Calculated properties

Calculations on Ba3MgTe4 (barium magnesium telluride) in Pm-3m with DFT (LDA) (remark: doubtful: the cell and its end members may not have kept one structure) yield an E_mix (ref. BaTe and MgTe, both Fm-3m) of 143.3 meV atom⁻¹. Calculations on BaMgTe2 (barium magnesium telluride) in P4/mmm with WC (remark: doubtful: the cell and its end members may not have kept one structure) yield an E_mix (ref. BaTe and MgTe, both Fm-3m) of 217.0 meV atom⁻¹.